Computed values

crystal, system, method, remark, result
Zn on Hf's site near the interface of amorphous HfO2 on amorphous InGaZn4O7, "1.0 Å into the amorphous HfO2 from interface 1, at a site bonded to 5 O", HSE06, one site in one model; a metastable level; the glass itself may hold the carrier; this method missed its lab check, "E(0/-1) − EV, with EV of amorphous InGaZn₄O₇ 1.89 eV; E_CBM(a-InGaZn₄O₇) − ε(0/-1) 0.59 eV; E(0/-1) − EV, with EV of amorphous HfO₂ 1.62 eV; E_CBM(a-HfO₂) − ε(0/-1) 3.94 eV"
C14 Laves phase KPb₂, r2SCAN structure, r2SCAN with spin–orbit coupling + Boltzmann transport with a constant mean free path, not checked against measurements, "transverse orbital magnetoresistance Δρ/ρ at Bλ = 100 T nm (averaged over three axes) 2.6 %; transverse orbital magnetoresistance Δρ/ρ at Bλ = 1000 T nm (averaged over three axes) 61 %; longitudinal orbital magnetoresistance Δρ/ρ at Bℓ = 100 T nm, averaged over three axes 0.70 %; longitudinal orbital magnetoresistance Δρ/ρ at Bℓ = 1000 T nm, averaged over three axes 15 %"